Calculated properties

| Compound | Space group | Theory | Remark | Result |
|---|---|---|---|---|
| Ra₂AmTaO₆ | R3̄ | r²SCAN | - | first-neighbor distance r(Ta–O) 2.00 Å; first-neighbor distance r(Am–O) 2.33 Å; first-neighbor distance r(Ra–O) 3.00 Å |
| PbS(100) (Fm3̄m)/PbSe(100) (Fm3̄m) | - | r2SCAN+rVV10 with HSE06 band edges | - | conduction band offset of PbS with respect to PbSe 0.12 eV |
| LaScIn₂ | P4/mmm | r²SCAN | - | electric field gradient (EFG) Vzz at indium nuclei -1.83 ×10²¹ V/m²; asymmetry parameter of the electric field gradient at In 0.00; magnitude of e²qQ/h at the In site 34.1 MHz; highest NQR transition frequency for In 5.68 MHz |
| FeNiZn | I4mm | r2SCAN with spin–orbit coupling | - | Fe orbital magnetic moment (spin quantization axis along c) 0.060 μB; m_orb(Fe) for M ∥ a 0.054 μB; m_orb(Ni) for M ∥ a 0.029 μB |
| Ca₂Fe₂Si₂C | C2/m | r2SCAN with spin–orbit coupling | - | orbital magnetic moment of iron with spins along [401] 0.040 μB; orbital moment of Fe with magnetisation in the [0.36 0 1] direction 0.022 μB |
| Mo₈Mn | I4/mmm | r²SCAN | - | Neel temperature 642 K; T_MFA 745 K; Curie–Weiss temperature 137 K; bandwidth of the spin-wave dispersion 188 meV |
| MnRh₃Al₂ | P4/mmm | r2SCAN with spin–orbit coupling | - | Mn orbital magnetic moment (spin quantization axis along c) 0.016 μB; m_orb(Mn) for M ∥ a 0.017 μB |
| TaPtTe₅ | Cmcm | r2SCAN with spin–orbit coupling | The undoped crystal's own electrons and holes change the coefficient by 10 μV/K or more up to 10²¹ per cm³ at 300 K, up to 10²¹ at 600 K and up to 10²¹ at 900 K, and the second set's often at heavier doping and lower temperature too. Those values hang on the overlap, and on giving electrons and holes the same relaxation time. r2SCAN can close a real gap | Seebeck coefficient at zero doping and 300 K with 1/τ(E) ∝ DOS(E) 0 μV/K; Seebeck coefficient at zero doping and 600 K with 1/τ(E) ∝ DOS(E) -3 μV/K; Seebeck coefficient at zero doping and 900 K with 1/τ(E) ∝ DOS(E) -4 μV/K |
| Fr2MoF5 | P4/mmm | r2SCAN with spin–orbit coupling | - | Mo orbital magnetic moment (spin quantization axis along c) -0.061 μB; m_orb(Mo) for M ∥ a -0.070 μB |
| Fe₂Pd₆Ga | Fmmm | r2SCAN with spin–orbit coupling | - | Fe orbital magnetic moment (spin quantization axis along c) 0.036 μB; m_orb(Fe) for M ∥ a 0.036 μB |
| Eu₂Ni₂Br | P6̄m2 | r²SCAN | - | Fermi-level density of states 0.60 per eV per atom; band-structure Sommerfeld coefficient γ_band 7.10 mJ/(mol K²) |
| Nb3Mo2Ir | Cmmm | r²SCAN | - | electric field gradient (EFG) Vzz at iridium nuclei 24.0 ×10²¹ V/m²; asymmetry parameter of the electric field gradient at Ir 0.13 |
| Ba3Ta4O12 | Im-3m | r²SCAN | - | L* value 17; colour parameter a* 15; colour coordinate b* -22; C*ab 27 |
| NiZr₂S₄ | Cm | GW (G₀W₀@HSE06) | - | theoretical minimum direct band gap 0.62 eV; theoretical band gap including spin-orbit coupling 0.62 eV; theoretical minimum direct band gap with spin-orbit coupling 0.62 eV |
| Ag₂NbVS₄ | P6̄m2 | r2SCAN with spin–orbit coupling | - | anisotropy constant K 0.014 MJ/m³; magnetocrystalline energy 0.013 meV per magnetic atom |
| α-ZrI₂ | - | r2SCAN with spin–orbit coupling | The undoped crystal's own electrons and holes change the coefficient by 10 μV/K or more up to 10¹⁸ per cm³ at 300 K, up to 10²⁰ at 600 K and up to 10²⁰ at 900 K, and the second set's often at heavier doping and lower temperature too. Those values, of which some even have their sign reversed, hang on the gap, and on giving electrons and holes the same relaxation time. r2SCAN usually makes a gap too narrow | Seebeck coefficient α at 300 K without doping -1 μV/K |